First-principles data

Task: estimate the DFT-r2SCAN result for WTiO4 (Imm2).
Answer: DOS near EF (about ±0.2 eV) 0.282 states/eV per atom

Task: estimate the DFT-PBEsol result for a (100) slab of IrO2 (~9 Å thick, outermost O replaced by Se).
Answer: DOS near EF (about ±0.2 eV) 0.641 states/eV per atom

Task: estimate the DFT-PBEsol result for a (110) slab of PbSnTe2 (≈10-Å-thick layer, film plane {100} in the underlying cubic frame, outermost Sn exchanged for Cd) (remark: doubtful).
Answer: DOS near EF (about ±0.2 eV) 0.150 states/eV per atom

Q: What does PW91 give for the (111) surface of alpha′-Ag3In (Pm-3m) (9.8 Å film)?
A: The DOS near EF (about ±0.2 eV) is 0.416 states/eV per atom.

Task: estimate the DFT-PBE result for a nanosheet of HfTiTe10 (Amm2) (layer count 1) (remark: doubtful).
Answer: DOS near EF (about ±0.2 eV) 0.068 states/eV per atom

Task: estimate the DFT-PBEsol result for the RhNiAl2(110) surface (P4/mmm) (4.1 Å thick).
Answer: DOS near EF (about ±0.2 eV) 0.543 states/eV per atom

Task: estimate the DFT-PBE result for the WTi5C6(100) surface (C2/m) (12.8 Å thick).
Answer: DOS near EF (about ±0.2 eV) 0.228 states/eV per atom

Task: estimate the WC result for a (111) film of CoSi2 (about 12 Å thick, with Ti for the outermost Si) (remark: doubtful).
Answer: DOS near EF (about ±0.2 eV) 0.772 states/eV per atom

Task: estimate the DFT-PBEsol result for a (001) slab of CoPt (roughly 9 Å in thickness, corresponding to a {311} face of the cubic parent).
Answer: DOS near EF (about ±0.2 eV) 1.244 states/eV per atom, degree of spin polarisation around EF -69.69 % and largest local spin magnetic moment μ_spin 1.946 Bohr magnetons

Task: estimate the DFT-PBEsol result for gamma-Nb4N3 (I4/mmm).
Answer: DOS near EF (about ±0.2 eV) 0.404 states/eV per atom

Task: estimate the DFT-r2SCAN result for TiNbC2 (P4/mmm).
Answer: DOS near EF (about ±0.2 eV) 0.305 states/eV per atom and mean magnitude of the group velocity on the Fermi surface 6.600 10⁵ m/s

Task: estimate the DFT-PBEsol result for the rutile WO2(001) surface (P42/mnm) (4.1 Å thick).
Answer: DOS near EF (about ±0.2 eV) 0.287 states/eV per atom

Q: What does DFT-PBE give for the Fe3Si(110) surface (Fm-3m) (5.9 Å thick)?
A: The DOS near EF (about ±0.2 eV) is 0.975 states/eV per atom, the degree of spin polarisation around EF is -38.53 % and the largest local spin magnetic moment μ_spin is 2.585 Bohr magnetons.

Task: estimate the DFT-r2SCAN result for the Ti2AuCu(110) surface (P4mm) (9.0 Å thick).
Answer: DOS near EF (about ±0.2 eV) 0.741 states/eV per atom

Task: estimate the DFT-PBE result for Fe2Co (Fmmm).
Answer: DOS near EF (about ±0.2 eV) 0.600 states/eV per atom, mean magnitude of the group velocity on the Fermi surface 4.249 10⁵ m/s, degree of spin polarisation around EF -31.03 % and largest local spin magnetic moment μ_spin 2.544 Bohr magnetons

Task: estimate the PBE+D3(BJ) result for PtSSe (P-3m1) (remark: doubtful).
Answer: DOS near EF (about ±0.2 eV) 0.155 states/eV per atom

Task: estimate the DFT (LDA) result for a sheet of Nb2CS2 (R-3m) (2 layers).
Answer: DOS near EF (about ±0.2 eV) 0.302 states/eV per atom

Q: What does PW91 give for the (100) surface of ε-Cu3Sb (Pmmn) (6.4 Å film)?
A: The DOS near EF (about ±0.2 eV) is 0.239 states/eV per atom.

Task: estimate the WC result for the (100) surface of Cu3SbSe4 (I-42m) (5.6 Å film).
Answer: DOS near EF (about ±0.2 eV) 0.485 states/eV per atom

Task: estimate the DFT-PBEsol result for the (11-20) surface of L11 NiCu (R-3m) (7.4 Å film).
Answer: DOS near EF (about ±0.2 eV) 1.004 states/eV per atom, degree of spin polarisation around EF -58.65 % and largest local spin magnetic moment μ_spin 0.522 Bohr magnetons

Q: What does DFT-PBE give for the (11-20) surface of LaY (R3m) (5.5 Å film)?
A: The DOS near EF (about ±0.2 eV) is 2.127 states/eV per atom.

Task: estimate the DFT-PBE result for the RuCuAl4(11-20) surface (R-3m) (4.1 Å thick).
Answer: DOS near EF (about ±0.2 eV) 0.748 states/eV per atom

Task: estimate the DFT-PBE result for a nanosheet of NbWS4 (Pmma) (layer count 1).
Answer: DOS near EF (about ±0.2 eV) 0.455 states/eV per atom

Task: estimate the DFT-PBEsol result for the (001) surface of Ta2NbC3 (Immm) (18.9 Å film).
Answer: DOS near EF (about ±0.2 eV) 0.378 states/eV per atom

Q: What does DFT-PBEsol give for the (100) surface of BaCoFeAs2 (I-4m2) (7.7 Å film) (remark: doubtful)?
A: The DOS near EF (about ±0.2 eV) is 0.748 states/eV per atom.

Q: What does PBE+D3 give for the 4H-Cu(0001) surface (P63/mmc) (10.5 Å thick)?
A: The DOS near EF (about ±0.2 eV) is 0.342 states/eV per atom.

Q: What does DFT (LDA) give for the W2SiGe3(010) surface (Amm2) (9.4 Å thick)?
A: The DOS near EF (about ±0.2 eV) is 0.584 states/eV per atom.

Q: What does DFT (LDA) give for the RuCoSi2(110) surface (P4/mmm) (8.2 Å thick)?
A: The DOS near EF (about ±0.2 eV) is 0.411 states/eV per atom.

Q: What does DFT-PBEsol give for WPtPd (Imm2)?
A: The DOS near EF (about ±0.2 eV) is 0.563 states/eV per atom and the mean magnitude of the group velocity on the Fermi surface is 5.124 10⁵ m/s.

Task: estimate the PBE+D3 result for the rock-salt InN(001) surface (Fm-3m) (11.8 Å thick) (remark: doubtful).
Answer: DOS near EF (about ±0.2 eV) 0.093 states/eV per atom

Task: estimate the DFT-PBE result for TiAuAg2 (P4/mmm).
Answer: DOS near EF (about ±0.2 eV) 0.666 states/eV per atom, degree of spin polarisation around EF 23.31 % and largest local spin magnetic moment μ_spin 0.911 Bohr magnetons

Task: estimate the DFT (LDA) result for the CaBeZnGe2(100) surface (P4/nmm) (4.0 Å thick).
Answer: DOS near EF (about ±0.2 eV) 0.456 states/eV per atom